First-principles data

When N on O's site next to Ti on In's site in bixbyite In2O3 (space group Ia-3) (charge +1, spin 1/2, on the In site with 6 O at a mean 2.19 Å, about C1 symmetry, nucleus: In with 5 O at 2.14 to 2.22 Å and 1 N at 2.21 Å, 2.21 Å from the atom with the most spin) is calculated with PBEsol on HSE06 geometries (remark: this charge is never the stable one), the quadrupole coupling eQVzz/h of ¹¹⁵In is 114 MHz and the net spin on the atom (in its Voronoi cell) is -0.005 electrons.